Simulation summary

Task: estimate the MS2 result for pyrite-type MgF2 (under 8 GPa pressure).
Answer: calculated direct gap Eg,dir 8.056 eV
In the lab, MgF2 (P42/mnm) at ambient pressure shows a band gap of 12.0 eV.

Task: estimate the HSE06 result for Be1 Cd4 S1 Se4 (R3m, No. 160).
Answer: calculated direct gap Eg,dir 1.771 eV, reciprocal of the direction-averaged inverse hole effective mass 0.354 m₀, Hill-averaged shear modulus GH 17.39 GPa, E_Hill 47.19 GPa, stiffness matrix element C11 75.15 GPa and stiffness matrix element C12 42.65 GPa